Computed values

When an O atom (bonded to 1 Ga and 2 Zn; 3.42 Å from the defect) at interstitial H (charge +1; as a hydroxyl; nearest metals In at 2.6 Å, Zn at 2.7 Å, In at 2.8 Å, Ga at 3.0 Å and In at 3.1 Å) in a-InGaZnO$_4$ at a low density of 5.53 g/cm³ is calculated with HSE06 on r2SCAN geometries (remark: such values missed their lab check; a learned potential made the glass), the NQCC C_Q for ¹⁷O is 3.86 MHz.